Calculated properties

With r²SCAN, we obtain for intermetallic MgAgCd2 (Pmmn, no. 59) a reflectivity (450 nm) of 80 %, a reflectivity (550 nm) of 78 %, a reflectivity (633 nm) of 75 % and a reflectivity (650 nm) of 73 %. With r²SCAN, we obtain for SrNi5Sb3 (Cmcm) a reflectivity (450 nm) of 37 %, a reflectivity (550 nm) of 53 %, a reflectivity (633 nm) of 57 % and a reflectivity (650 nm) of 57 %. Calculations on Co2Al3Si (cobalt aluminum silicide) (Fd-3m, no. 227) with r²SCAN yield a reflectivity (450 nm) of 41 %, a reflectivity (550 nm) of 48 %, a reflectivity (633 nm) of 52 % and a reflectivity (650 nm) of 52 %. Calculations on La4SnSeS2 (P2/m, no. 10) with r2SCAN+rVV10 yield a reflectivity (450 nm) of 29 %, a reflectivity (550 nm) of 30 %, a reflectivity (633 nm) of 35 % and a reflectivity (650 nm) of 36 %. With r²SCAN, we obtain for MgNiB4 (magnesium nickel boride) (Cmmm, no. 65) a reflectivity (450 nm) of 40 %, a reflectivity (550 nm) of 41 %, a reflectivity (633 nm) of 40 % and a reflectivity (650 nm) of 40 %. Calculations on intermetallic LaAu2Bi (P63/mmc, no. 194) with r2SCAN+rVV10 yield a reflectivity (450 nm) of 50 %, a reflectivity (550 nm) of 47 %, a reflectivity (633 nm) of 55 % and a reflectivity (650 nm) of 56 %. Calculations on Hf2Ni2Rh4C (hafnium nickel rhodium carbide) (I4/mmm, no. 139) with r²SCAN yield a reflectivity (450 nm) of 53 %, a reflectivity (550 nm) of 55 %, a reflectivity (633 nm) of 56 % and a reflectivity (650 nm) of 56 %. Calculations on intermetallic Y3Mg3Cu2Ga (P-62m, no. 189) with r²SCAN yield a reflectivity (450 nm) of 60 %, a reflectivity (550 nm) of 62 %, a reflectivity (633 nm) of 60 % and a reflectivity (650 nm) of 60 %. With r²SCAN, we obtain for Ag4Se2S (C2/m, no. 12) a reflectivity (450 nm) of 34 %, a reflectivity (550 nm) of 35 %, a reflectivity (633 nm) of 31 % and a reflectivity (650 nm) of 30 %. With r²SCAN, we obtain for intermetallic Y2RhPt3Ga4 (P-4m2, no. 115) a reflectivity (450 nm) of 49 %, a reflectivity (550 nm) of 53 %, a reflectivity (633 nm) of 55 % and a reflectivity (650 nm) of 55 %. Calculations on Ni5Sb (Cmmm) with r²SCAN yield a reflectivity (450 nm) of 56 %, a reflectivity (550 nm) of 63 %, a reflectivity (633 nm) of 65 % and a reflectivity (650 nm) of 65 %. With r²SCAN, we obtain for WNi2Ir2 (C2/m) a reflectivity (450 nm) of 61 %, a reflectivity (550 nm) of 59 %, a reflectivity (633 nm) of 61 % and a reflectivity (650 nm) of 62 %. With r²SCAN, we obtain for intermetallic Pd2TaIn (P4/mmm, no. 123) a reflectivity (450 nm) of 42 %, a reflectivity (550 nm) of 47 %, a reflectivity (633 nm) of 54 % and a reflectivity (650 nm) of 54 %. With r²SCAN, we obtain for FeGe (iron germanide) (Pnma, no. 62) a reflectivity (450 nm) of 48 %, a reflectivity (550 nm) of 50 %, a reflectivity (633 nm) of 54 % and a reflectivity (650 nm) of 54 %. With r²SCAN, we obtain for Ta2Zn3Ge (tantalum zinc germanide) (P63/mmc, no. 194) a reflectivity (450 nm) of 49 %, a reflectivity (550 nm) of 54 %, a reflectivity (633 nm) of 54 % and a reflectivity (650 nm) of 54 %. With r2SCAN+rVV10, we obtain for Co3PtSe8 (cobalt platinum selenide) (C2/m, no. 12) a reflectivity (450 nm) of 52 %, a reflectivity (550 nm) of 48 %, a reflectivity (633 nm) of 45 % and a reflectivity (650 nm) of 45 %.